V2Mn13O30 [#148], pair: Mn V
functional: PET-OMATPES, in a cluster expansion on structures that the potential relaxed and DFT didn't
remark: not scaled to DFT
ordering energy by a learned potential's cluster expansion, scaled to DFT: 56 meV per atom